Calculated properties

## bare tetragonal SrTiO3(001), SrO-ended, ordered monolayer of the phosphonic acid C12H27O3P (R-PO(OH)2 → RPO3H* + H*, R = dodecyl, H* on a surface anion)
BEEF-vdW on rev-vdW-DF2 geometries results
remark: not checked against measurements; a small difference, which magnifies errors; at one density or more, protons moved, so the layer isn't quite the equation's product; at one density or more, includes a rearrangement of the surface
reaction energy ΔE_r per molecule inserted into the monolayer (from 2.20 to 3.30 molecules/nm², negative if downhill): -3.5 eV
reaction energy ΔE_r per molecule inserted into the monolayer (from 3.30 to 4.95 molecules/nm², negative if downhill): -1.6 eV

## low-cristobalite SiO2(101) (single-silanol coverage: 4.9 nm⁻²), band of the O-H stretch of hydrogen-bonded OH bonded to Al and Si (one mode per cell) at the reacting site after the step Al-O-H* + HfCl4 → Al-O-HfCl3* + HCl (earlier: AlMe3 monomer binds at O-H and loses Me as CH4, then H2O replaces the grafted group's Me with OH, releasing CH4 (twice)), A_cell = 1.6 nm²
r2SCAN+rVV10 results
remark: such values missed their lab check in r2SCAN+rVV10; the product may have lower forms; rough for a hydrogen-bonded group
fundamental frequency in the Morse oscillator model: 2841 cm^-1

## a-InGaZnO (In:Ga:Zn = 3:2:1), In atom (bonded to 6 O; 3.91 Å from the defect) at an O vacancy holding one H (charge -1; as H on metal; the missing O was bonded to 3 In; nearest metals In at 1.9 Å, In at 2.0 Å, In at 2.4 Å, In at 3.0 Å and Ga at 3.5 Å)
r2SCAN results
remark: such values missed their lab check, which had only other elements; a learned potential made the glass; metals trap two of the electrons, and in HSE06 such forms are almost never as stable as charge +1; the sign means little, as η is near 1
nuclear quadrupole interaction constant C_Q(¹¹⁵In): -128 MHz
asymmetry parameter η of the electric field gradient tensor: 0.94

## cubic titanium(IV) carbide (Fm-3m, cubic), Cl in an interstitial position, preferred site, Cl chemical potential from Cl2(g)
RPBE on rescaled r2SCAN geometries results
remark: not checked against measurements; the lowest interstitial has a host atom off its site, which may take a high barrier to reach
E_sol (no ZPE): 3.89 eV
ΔE_sol (with r2SCAN ZPE correction): 3.94 eV

## Ta2AlC (P63/mmc), Ti migration by the interstitial mechanism
RPBE on r2SCAN geometries results
remark: not checked against measurements; a lower, disordered structure isn't counted; a lower resting form isn't counted
migration barrier within the (001) plane: 0.99 eV
highest saddle-point energy along the Ti diffusion path relative to bulk Ti: 3.38 eV

## one F atom on free-standing graphene with a trivacancy
r2SCAN+rVV10 results
remark: r2SCAN+rVV10 missed the one such barrier measured
energy of the membrane-crossing transition state relative to the separated atom and sheet: -4.85 eV
transition-state energy for passing through the sheet, relative to ½ F2: -4.01 eV
saddle-point energy for passage through the sheet, relative to the pristine-sheet adatom: -3.34 eV

## one niobium atom incorporated on the rhodium sublattice of RhAl at 0.2 Å below the Al/Rh-terminated (110) face
rev-vdW-DF2 results
remark: this method missed its lab check on pure metals
ΔE_sub (Nb from Nb(s), Rh to Rh(s)): 2.48 eV
impurity segregation energy, E(this site) − E(same site type 4.3 Å deep): -0.75 eV

## orthorhombic dinickel silicide (Pnma, orthorhombic), additional atom of iron, having replaced one Ni by kick-out, that Ni pushed off its site
r2SCAN results
Bader charge on Fe: 0.33 e
local magnetic moment on Fe: 2.25 Bohr magnetons
defect relaxation volume: 19.3 Å^3
shortest Fe-Si interatomic distance: 2.36 Å
shortest Fe-Ni interatomic distance: 2.61 Å

## clean Ru(0001) single-crystal surface, ordered monolayer of the amine C18H39N (R-NH2 → RNH2*, R = octadecyl)
r2SCAN+rVV10 on rev-vdW-DF2 geometries results
remark: this kind of calculation missed its lab check
grafting density giving the lowest per-molecule energy (of 3.97, 4.54 and 5.29): 3.97 molecules/nm²

## β-Si3N4(0001) covered with NH2 (6.0 nm⁻²) and NH (6.0 nm⁻²), band of the symmetric Si-N stretch of NH bonded to two Si (mixed with the symmetric Si-O stretch of O bonded to C and Si; one mode per cell) at the reacting site after the step N-H* + SiPh(OMe)3 → N-SiPh(OMe)2* + MeOH, A_cell = 1.5 nm²
PBEsol results
remark: not checked against measurements; the product may have lower forms
I_IR per cell (E ⊥ surface): 0.0 km/mol

## bare buckled-dimer Si(100), p(2×2) cell, following sulfur adsorption to 6.8 × 10¹⁴ cm⁻², removal of one surface atom as SiS(g), A = 1.18 nm² per surface cell
RPBE//r2SCAN+rVV10 results
remark: not checked against measurements; a rebuilt layer, which a real surface needn't reach; an upper bound
E_rem, lowest value among the sites found, any ligands sourced from the surface: 3.24 eV

## α-phase Ga2O3 (R-3c) where Nb occupies 1.56% of the Ga sites, dopant density 6.5 × 10²⁰ cm⁻³, without spin-orbit coupling, periodic arrangement of neutral dopant atoms, undoped bulk r2SCAN cell dimensions
r2SCAN results
remark: not checked against measurements; dopant states pin the Fermi level, so the carrier count is an estimate
band velocity relative to the undoped band's (corrected for the array's band folding, conduction band, at the level that 0.5 electrons per dopant would reach): 0.99
spectral weight kept by the unfolded band (conduction band, at the level that 0.5 electrons per dopant would reach): 98 %
share of the band on Nb (conduction band, at the level that 0.5 electrons per dopant would reach): 0.7 %
share of the band on the replaced atom before doping (conduction band, at the level that 0.5 electrons per dopant would reach): 0.9 %

## monoclinic ZrO2 (P21/c), Cl on O's site next to Sr on Zr's site, charge -1, on the O site with 3 Zr at 2.05 to 2.16 Å
r2SCAN results
O Bader charge averaged over 4 atoms located 3.5 Å from the center of the defect: -1.35 e
q_Bader(O) for one atom 3.9 Å from the defect center (lower of 2 distinct values at this distance): -1.36 e
Bader charge of one O atom 3.9 Å from the defect center (higher value of the 2 types at that distance): -1.30 e
Bader charge of one Zr atom 4.1 Å from the defect center: 2.63 e
Bader charge of one Zr atom 4.2 Å from the defect center: 2.65 e
Bader charge of one O atom 5.3 Å from the defect center: -1.30 e

## fluorinated In2O3(111) surface of the bixbyite phase at a F coverage of 3.4 nm⁻², ligand transfer F* + Si(CH3)4 → CH3* + SiF(CH3)3, which hands CH3 to a top In atom (originally bonded to 3 O and 3 F), A = 1.78 nm² per surface cell
RPBE//r2SCAN+rVV10 results
remark: not checked against measurements; the reagent may bind far more strongly at the surface's O
initial-state adsorption energy E_ads (negative values indicate binding): 0.30 eV

## missing O atom near the interface of amorphous HfO2 with amorphous SiO2, 0.3 Å into the amorphous SiO2 from interface 2, total charge +1, reaction: H in the O vacancy → the vacancy + H on a nearby anion
r2SCAN results
remark: one path at one site in one model; not checked against measurements
activation energy of the forward reaction: 2.35 eV

## diffusion of the pair of substitutional Ge and a vacancy on Al sites along the Σ5 (210)[001] symmetric tilt grain boundary in L12 Al3Sc
PBEsol results
remark: not checked against measurements
point-defect segregation energy from bulk Al3Sc (negative if exothermic): -1.27 eV